Calculated properties

A C atom (in C5H9N2, which has no bond to the surface; bonded to H, C and N; one of 2 alike) of reacted 1,3-dimethylimidazol-2-ylidene (turned into C5H9N2 (with H from the slab, with no bond to the surface)) on a-SiO$_{2}$ carrying 2.1 trimethylsilyloxy groups and 2.1 OH per square nanometre (surface coverage 0.69 nm⁻²) was studied in r2SCAN ΔSCF on r2SCAN+rVV10 geometries (remark: not checked against measurements; one small patch, and a learned potential made the glass; the surface is metastable, as it has a lower form; other products may be lower), where its core-level C 1s binding-energy shift (relative to C bonded to H, C and N in gaseous IMe) equals 0.91 eV, its initial-state part of the C 1s shift (relative to C bonded to H, C and N in gaseous IMe) equals 1.66 eV and its final-state (screening) part of the C 1s shift (relative to C bonded to H, C and N in gaseous IMe) equals -0.75 eV.

A C atom (bonded to 2 H, N and C; one of 4 alike) of intact adsorbed SiH2(NEt2)2 on hydroxylated m-HfO$_{2}$($\bar{1}$11) with terminal and bridging OH coverages of 2.3 and 2.3 nm⁻² (surface coverage 0.57 nm⁻²) was studied in HSE06 ΔSCF on r2SCAN+rVV10 geometries (remark: not checked against measurements), where its C 1s binding energy shift relative to the C bonded to 2 H, N and C in SiH2(NEt2)2 vapor equals -0.99 eV.

A C atom (in C6H18N3Zr; bonded to 3 H and N; C-N 1.47 Å) of the adsorbed product of the step Zr(NMe2)4 → Zr(NMe2)3* + NMe2* on adsorbate-free Ge(100) with buckled Ge-Ge dimers in a p(2×2) arrangement (surface coverage 0.78 nm⁻²) was studied in PBEsol ΔSCF on r2SCAN+rVV10 geometries (remark: not checked against measurements; the product may have lower forms), where its C 1s core-level shift (CLS) vs. gas-phase Zr(NMe2)4 C bonded to 3 H and N, mean of 8 alike atoms equals -0.11 eV.

Within r2SCAN ΔSCF on r2SCAN+rVV10 geometries, a C atom (bonded to 3 H and N; one of 2 alike) of intact adsorbed 1,3-dimethylimidazol-2-ylidene on Co(0001) (clean surface) (surface coverage 1.19 nm⁻²) (remark: not checked against measurements; the hole is probably overscreened in this small cell) is found to have a core-level C 1s binding-energy shift (relative to C bonded to 3 H and N in gaseous IMe, after adding the adsorbate-free surface's work function) of -0.76 eV and a final-state (screening) part of the C 1s shift (relative to C bonded to 3 H and N in gaseous IMe, after adding the adsorbate-free surface's work function) of -2.55 eV.

A C atom (in C2H6N; bonded to 3 H and N; one of 2 alike) of the adsorbed product of the step Hf(NMe2)4 → Hf(NMe2)3* + NMe2* on Pt(111) (clean surface) (surface coverage 0.94 nm⁻²) was studied in r2SCAN ΔSCF on r2SCAN+rVV10 geometries (remark: not checked against measurements; the program warned about the relaxation's electronic state; the product may have lower forms), where its core-level C 1s binding-energy shift (relative to C bonded to 3 H and N in gaseous Hf(NMe2)4, a mean over 8 such atoms, after adding the adsorbate-free surface's work function) equals -0.28 eV, its initial-state part of the C 1s shift (relative to C bonded to 3 H and N in gaseous Hf(NMe2)4, a mean over 8 such atoms, after adding the adsorbate-free surface's work function) equals 2.11 eV and its final-state (screening) part of the C 1s shift (relative to C bonded to 3 H and N in gaseous Hf(NMe2)4, a mean over 8 such atoms, after adding the adsorbate-free surface's work function) equals -2.39 eV.

A C atom (bonded to 2 H, C and Al, and to W of the surface; C-C 1.53 Å, C-Al 1.99 Å, C-surface W 2.77 Å; one of 2 alike) of intact adsorbed AlEt3 on W(110) (clean surface) (surface coverage 0.88 nm⁻²) was studied in r2SCAN ΔSCF on r2SCAN+rVV10 geometries (remark: not checked against measurements; at best metastable, as a reacted form is lower), where its core-level C 1s binding-energy shift (relative to C bonded to 2 H, C and Al in gaseous AlEt3, after adding the adsorbate-free surface's work function) equals -0.92 eV, its initial-state part of the C 1s shift (relative to C bonded to 2 H, C and Al in gaseous AlEt3, after adding the adsorbate-free surface's work function) equals 1.70 eV and its final-state (screening) part of the C 1s shift (relative to C bonded to 2 H, C and Al in gaseous AlEt3, after adding the adsorbate-free surface's work function) equals -2.62 eV.

A C atom (in C2H5Zn; bonded to 2 H, C and Zn) of the adsorbed product of the step N-H* + ZnEt2 → N-ZnEt* + C2H6 on (111)-oriented TiN with one NH on every N site of the next growth layer (surface coverage 1.08 nm⁻²) was studied in RPBE ΔSCF on r2SCAN+rVV10 geometries (remark: not checked against measurements; an idealized termination; the product may have lower forms; the hole is probably overscreened in this small cell), where its core-level C 1s binding-energy shift (relative to C bonded to 2 H, C and Zn in gaseous ZnEt2, after adding the adsorbate-free surface's work function) equals -2.40 eV.

A C atom (bonded to H and 2 C; one of 3 alike) of intact adsorbed pyridine on clean α-Al$_{2}$O$_{3}$(0001) surface (surface coverage 0.73 nm⁻²) was studied in PBEsol ΔSCF on r2SCAN+rVV10 geometries (remark: not checked against measurements; less sure, as electrons probably drifted into a level that the hole pulls down), where its C 1s XPS binding-energy shift relative to C bonded to H and 2 C in pyridine vapour, averaged over 3 such atoms equals 0.46 eV.

Within HSE06 ΔSCF on r2SCAN+rVV10 geometries, a C atom (bonded to O and Co, and to O of the surface) of intact adsorbed dicobalt hexacarbonyl tert-butylacetylene on bare, unpassivated ($\bar{1}$11) surface of the monoclinic polymorph of ZrO$_{2}$ (surface coverage 0.75 nm⁻²) (remark: not checked against measurements; at best metastable, as a reacted form is lower; less sure, as electrons probably drifted into a level that the hole pulls down) is found to have a core-level C 1s binding-energy shift (relative to C bonded to O and Co in gaseous CCTBA, a mean over 6 such atoms) of -1.23 eV.

Within HSE06 ΔSCF on r2SCAN+rVV10 geometries, a C atom (bonded to 3 H and Si; C-Si 1.88 Å) of intact adsorbed SiMe2(NMe2)2 on bare (111) slab of bixbyite-phase In$_{2}$O$_{3}$ (surface coverage 0.56 nm⁻²) (remark: not checked against measurements) is found to have a carbon 1s core-level shift (CLS) vs. the C atom with 3 H and one Si as nearest neighbours in the free SiMe2(NMe2)2 molecule of 0.60 eV.

A C atom (in CH3; bonded to 3 H, and to C of the surface) of reacted InMe3 (split into CH3In (on C and Si), CH3 (on Si) and CH3 (on C)) on clean 4H-SiC (11$\bar{2}$0) (surface coverage 0.93 nm⁻²) was studied in PBEsol ΔSCF on r2SCAN+rVV10 geometries (remark: not checked against measurements; other products may be lower), where its C 1s binding energy shift with respect to C bound to 3 H and one In in gaseous trimethylindium equals 0.45 eV.

A C atom (bonded to N and 3 C) of intact adsorbed Ta(NtBu)(NEt2)3 on clean C54-TiSi$_{2}$(001) slab (surface coverage 0.64 nm⁻²) was studied in r2SCAN ΔSCF on r2SCAN+rVV10 geometries (remark: not checked against measurements; the thin slab distorts; the surface is metastable, as it has a lower form; partly dissociated, with a bond stretched by over 18%; at best metastable, as a reacted form is lower; a bond of the surface opens), where its core-level C 1s binding-energy shift (relative to C bonded to N and 3 C in gaseous Ta(NtBu)(NEt2)3, after adding the adsorbate-free surface's work function) equals -0.49 eV, its initial-state part of the C 1s shift (relative to C bonded to N and 3 C in gaseous Ta(NtBu)(NEt2)3, after adding the adsorbate-free surface's work function) equals 1.10 eV and its final-state (screening) part of the C 1s shift (relative to C bonded to N and 3 C in gaseous Ta(NtBu)(NEt2)3, after adding the adsorbate-free surface's work function) equals -1.59 eV.

A C atom (bonded to H and 2 C, and to 2 Mo of the surface; one of 3 alike) of intact adsorbed HfCp(NMe2)3 on Mo(110) (clean surface) (surface coverage 0.89 nm⁻²) was studied in RPBE ΔSCF on r2SCAN+rVV10 geometries (remark: not checked against measurements; partly dissociated, with a bond stretched by over 18%), where its core-level C 1s binding-energy shift (relative to C bonded to H, 2 C and Hf in gaseous HfCp(NMe2)3, after adding the adsorbate-free surface's work function) equals -1.22 eV.

Within r2SCAN ΔSCF on HSE06 geometries, a C atom (bonded to 1 H at 1.09 Å and 3 Si at 1.84 to 1.95 Å; bonded to the added H; 0.8 Å into the 4H-SiC from the interface at the C face (000-1) of 4H-SiC) at interstitial H (charge -1; 0.2 Å into the amorphous SiO2 from the interface at the C face (000-1) of 4H-SiC) in a stack of nitrided SiO2 on the polar faces of 4H-SiC (remark: atoms' shifts narrowly missed their lab check; one small model of the interface; atoms move off their sites) is found to have a C 1s CLS vs. the same atom with the defect absent of -2.46 eV.

A C atom (in C2H5Al; bonded to 3 H and C) of reacted AlEt3 (split into C2H5Al (on Ga and N) and 2 × C2H5 (on Ga)) on bare GaN(10-10) (coverage 1.01 per nm²) was studied in r2SCAN ΔSCF on r2SCAN+rVV10 geometries (remark: not checked against measurements; other products may be lower), where its ΔBE(C 1s) vs. C bonded to 3 H and C in AlEt3(g) equals -0.20 eV, its initial-state effect on the C 1s BE shift relative to the C atom bonded to 3 H and C in AlEt3 vapor equals 1.29 eV and its final-state (screening) contribution to the C 1s binding-energy shift relative to C bonded to 3 H and C in gaseous AlEt3 equals -1.49 eV.

Within PBEsol ΔSCF on r2SCAN+rVV10 geometries, a C atom (in CO; bonded to O, and to 3 Pd of the surface) of the adsorbed product of the step CoCp(CO)2 → Co(C5H5)(CO)* + CO* on Pd(111) (clean surface) (surface coverage 0.95 nm⁻²) (remark: not checked against measurements; may be in another magnetic state; the product may have lower forms) is found to have a vacuum-referenced C 1s binding-energy shift ΔE$_{b}$ (adsorbate-free work function φ added) from C attached to O and Co in gaseous (η⁵-C₅H₅)Co(CO)₂ of -1.74 eV.

Within r2SCAN ΔSCF on r2SCAN+rVV10 geometries, a C atom (in C11H24N3Zr; bonded to 3 H and N; one of 6 alike) of reacted ZrCp(NMe2)3 (turned into C11H24N3Zr (with H from the slab, on O)) on hydroxylated (001) face of anatase-phase TiO$_{2}$ bearing 4.7 terminal OH groups per square nanometer (surface coverage 0.78 nm⁻²) (remark: not checked against measurements; the real surface's full reconstruction is left out; other products may be lower) is found to have a ΔBE(C 1s) relative to C bound to 3 H and N in CpZr(NMe2)3 vapor of -0.15 eV, an initial-state part of the C 1s shift (relative to C bonded to 3 H and N in gaseous ZrCp(NMe2)3) of 0.75 eV and a core-hole screening (final-state) term of the C 1s binding energy shift w.r.t. C with 3 H and one N neighbors in gas-phase CpZr(NMe2)3 of -0.90 eV.

A C atom (in C4H13N2Si; bonded to N and 3 C) of the adsorbed product of the step N-SiH2(NHtBu)* + NH2 → N-SiH(NH2)(NHtBu)* + H (earlier: SiH2(NHtBu)2 binds at N-H and loses NHtBu as tBuNH2) on β-Si$_{3}$N$_{4}$(0001) (6.0 NH$_{2}$/nm², 6.0 NH/nm²) (surface coverage 0.67 nm⁻²) was studied in HSE06 ΔSCF on r2SCAN+rVV10 geometries (remark: not checked against measurements; the product may have lower forms), where its core-level C 1s binding-energy shift (relative to C bonded to N and 3 C in gaseous SiH2(NHtBu)2) equals -1.11 eV.

Within r2SCAN ΔSCF on r2SCAN+rVV10 geometries, a C atom (in C14H17Ru; bonded to H and 2 C, and to Ir of the surface; one of 2 alike) of reacted Ru(EtCp)2 (split into C14H17Ru (on Ir) and H (on Ir)) on Ir(111) (clean surface) (surface coverage 0.98 nm⁻²) (remark: not checked against measurements; other products may be lower) is found to have a core-level C 1s binding-energy shift (relative to C bonded to H, 2 C and Ru in gaseous Ru(EtCp)2, a mean over 8 such atoms, after adding the adsorbate-free surface's work function) of -0.16 eV, an initial-state part of the C 1s shift (relative to C bonded to H, 2 C and Ru in gaseous Ru(EtCp)2, a mean over 8 such atoms, after adding the adsorbate-free surface's work function) of 2.21 eV and a final-state (screening) part of the C 1s shift (relative to C bonded to H, 2 C and Ru in gaseous Ru(EtCp)2, a mean over 8 such atoms, after adding the adsorbate-free surface's work function) of -2.37 eV.

A C atom (in C2H6N; bonded to 3 H and N; C-N 1.45 Å; one of 2 alike) of the adsorbed product of the step Hf(NMe2)3* → Hf(NMe2)2* + NMe2* (earlier: Hf(NMe2)4 dissociates at its bond to NMe2) on bare non-crystalline InGaZnO$_{4}$ (surface coverage 0.86 nm⁻²) was studied in PBEsol ΔSCF on r2SCAN+rVV10 geometries (remark: not checked against measurements; one small patch, and a learned potential made the glass; the product may have lower forms), where its C 1s core-level shift (CLS) vs. C bonded to 3 H and N in gas-phase TDMAH, averaged over 8 such atoms equals -0.01 eV.

A C atom (in C3H7AlO; bonded to 3 H and C; one of 2 alike) of the adsorbed product of the step O-H* + O-AlMe(OiPr)* → (O)2Al(OiPr)* + CH4 (earlier: AlMe2(OiPr) monomer binds at O-H and loses Me as CH4) on La$_{2}$O$_{3}$(0001) (hexagonal, hydroxylated, 10.0 OH/nm²) (surface coverage 0.83 nm⁻²) was studied in r2SCAN ΔSCF on r2SCAN+rVV10 geometries (remark: not checked against measurements; one of several forms of this termination; the surface is metastable, as it has a lower form; the product may have lower forms; a little less sure, as it converged slowly), where its C 1s core-level shift with respect to C bound to 3 H and one C in gas-phase dimethylaluminum isopropoxide (DMAI) equals -1.13 eV and its final-state part of the C 1s core-level shift relative to C bonded to 3 H and C in gas-phase AlMe2(OiPr) equals -0.87 eV.

Within HSE06 ΔSCF on r2SCAN+rVV10 geometries, a C atom (bonded to 2 H, C and Ga, and to Al of the surface) of intact adsorbed GaEt3 on bare AlN(10-10) (coverage 1.08 per nm²) (remark: not checked against measurements; at best metastable, as a reacted form is lower) is found to have a C 1s binding energy shift referenced to C bonded to 2 H, C and Ga in gaseous triethylgallium of -0.46 eV.

A C atom (bonded to 2 H, C and Ga, and to Ta of the surface) of intact adsorbed GaEt3 on bare cubic TaN(100), distorted (coverage 0.65 per nm²) was studied in PBEsol ΔSCF on r2SCAN+rVV10 geometries (remark: not checked against measurements; the thin slab distorts; the surface is metastable, as it has a lower form; the slab is probably too thin, so it may be 0.4 eV off), where its core-level C 1s binding-energy shift (relative to C bonded to 2 H, C and Ga in gaseous GaEt3, after adding the adsorbate-free surface's work function) equals -1.54 eV.

A C atom (bonded to 2 H, N and C; one of 2 alike) of intact adsorbed HNEt2 on Cu(111) (clean surface) (surface coverage 1.14 nm⁻²) was studied in r2SCAN ΔSCF on r2SCAN+rVV10 geometries (remark: not checked against measurements; the hole is probably overscreened in this small cell), where its core-level C 1s binding-energy shift (relative to C bonded to 2 H, N and C in gaseous HNEt2, after adding the adsorbate-free surface's work function) equals -0.59 eV and its final-state (screening) part of the C 1s shift (relative to C bonded to 2 H, N and C in gaseous HNEt2, after adding the adsorbate-free surface's work function) equals -2.21 eV.